DFT results

| Compound | Case | Method | Remark | log10 of the net turnover frequency in s⁻¹ at 150 °C, neglecting competing reactions | log10 of the net turnover frequency in s⁻¹ at 250 °C, neglecting competing reactions | log10 of the net turnover frequency in s⁻¹ at 350 °C, neglecting competing reactions |
|---|---|---|---|---|---|---|
| OH-terminated amorphous SiO2 (4.1 OH nm⁻²) | reaction O-H* + Hf(NMe2)4 → O-Hf(NMe2)3* + HNMe2 (Hf(NMe2)4 = tetrakis(dimethylamido)hafnium) at a full inhibitor layer of HCOOH (bound by HCOOH + OH* → CHO2* + H2O; 4.1 per nm²), less one molecule per cell,, surface cell area 1.45 nm², p = 10 Pa | transition-state theory on optB88-vdW//r2SCAN+rVV10 | not checked against measurements; from a constrained structure, not a true saddle; one patch of a glass that a learned potential made; the slab has a lower form; with estimated vibrations | 4.1 | 4.1 | 3.5 |